Computed values

We ran r²SCAN+rVV10 on a Cl atom (bonded to Ti of the surface; one of 3 alike) of reacted WCl6 (split into Cl3W (on Si and Ti) and 3 × Cl (on Ti)) on bare (001) surface of C54-TiSi2 (adsorption density 0.64 nm⁻²) (remark: the thin slab distorts; the surface is metastable, as it has a lower form; other products may be lower) and found that its adsorbate–surface Cl–Ti bond length is 2.25 Å and its height above the topmost non-hydrogen atom of the adsorbate-free surface is 2.4 Å.